DFT results

[HSE06] β-silicon nitride, P_Si–V_N, charge +1, spin 1/2, on the N site with 3 Si at a mean 1.74 Å, about C1 symmetry, nucleus: P with 3 N at 1.68 Å, part of the defect and with the most spin (remark: this charge is never the stable one; the isotropic part lacks core polarization): ³¹P HFC Axx (principal value of smallest magnitude) = 1556 MHz, intermediate-magnitude principal value of the ³¹P hyperfine tensor = 1560 MHz, largest-magnitude principal value of the ³¹P hyperfine tensor = 1896 MHz
[rev-vdW-DF2] NH2-terminated α-cristobalite SiO2(101) (4.9 NH2/nm²), band of the N-C stretch of CH3 bonded to N (mixed with the C-C stretch of CH3 bonded to C; the lower in wavenumber of 2 such; one mode per cell) at the reacting site after the step N-H* + Hf(NEtMe)4 → N-Hf(NEtMe)3* + HNEtMe, 1.6 nm² per periodic cell (remark: one of several forms of this termination; the product may have lower forms): mean bond distance of the stretching bonds = 1.459 Å
[r²SCAN on r²SCAN+rVV10 geometries] (110) surface of molybdenum with a 2×1 superstructure of oxygen in threefold hollows at half-monolayer coverage, C atom (in C5MoO5; bonded to O and Mo; one of 3 alike) of reacted Mo(CO)6 (split into C5MoO5 (on Mo and O) and CO (on Mo)), adsorbed at an areal density of 0.89/nm² (remark: other products may be lower): net Bader charge of the carbon atom in the ground state = 0.95 e, final-state Bader charge of C, including the core-hole charge = 0.30 e, gain in QTAIM electron population of the adsorbate due to the core hole (exaggerates the charge transfer) = 0.95, peak-to-peak variation of the initial-state carbon 1s shift among like atoms = 0.37 eV
[HSE06 on r²SCAN geometries] amorphous InGaZnO4 of low density (5.53 g/cm³), In atom (bonded to 4 O at 2.04 to 2.11 Å), defect-free, quenched sample 6 (remark: such values missed their lab check, which had only other elements; a learned potential made the glass): ¹¹⁵In NMR quadrupolar coupling parameter C_Q = -200 MHz
[HSE06 ΔSCF on r²SCAN geometries] amorphous oxide with a metal composition of In:Ga:Zn = 1:3:2, O atom (neighbours Ga at 1.83 Å (which has 4 O), Ga at 1.85 Å (4 O), Zn at 1.96 Å (4 O)), non-defective cell, melt-quench realization 7 (remark: not checked against measurements; a learned potential made the glass): O 1s core-level binding energy shift relative to the O average in the defect-free film = 0.60 eV
[r²SCAN+rVV10] clean copper (111) surface, reaction [C6H5N]H* + Hf(NO3)4 → [C6H5N]Hf(NO3)3* + HNO3 at a full inhibitor layer of aniline (bound by aniline → C6H6N* + ½ H2; 5.4 per nm²), in-plane cell area 1.48 nm² (remark: not checked against measurements; a lower path may exist; from a constrained structure, not a true saddle): ETS − E(separated reactants) = 7.24 eV, transition-state energy relative to the adsorbed state = 7.73 eV
[HSE06 on r²SCAN geometries] amorphous oxide with a metal composition of In:Ga:Zn = 1:3:6, Zn atom (bonded to 5 O; 2.60 Å from the defect) at interstitial H (charge +1; as a hydroxyl; nearest metals Zn at 2.4 Å, Ga at 2.4 Å, Ga at 2.5 Å, Ga at 2.5 Å and Zn at 2.6 Å) (remark: such values missed their lab check; a learned potential made the glass; includes a lasting rearrangement of the glass): ⁶⁷Zn quadrupolar coupling constant C_Q = 21.3 MHz
[HISS] m-hafnium dioxide, point defect Br_O, O site in a shell of 3 Hf, mean radius 2.08 Å, charge states +4 and +3 with net moments of 1 μB and 0 μB respectively (remark: it has rearranged away from the named sites; one charge is never the lowest (negative U); such values missed their lab check): full width at half maximum of the emission band at 0 K for electron capture at charge +4 = 0.52 eV